With PBEsol on HSE06 geometries, we obtain for the (V$_{O}$–La$_{Zr}$) defect complex in monoclinic ZrO$_2$ in P2$_1$/c, no. 14 (charge 0, spin 1/2, on the O site with 3 Zr at a mean 2.09 Å, about C1 symmetry, nucleus: Zr with 6 O at 2.03 to 2.28 Å, with the most spin) (remark: not checked against measurements; the sign means little, as η is near 1) an e²qQ/h (⁹¹Zr) of 45.2 MHz.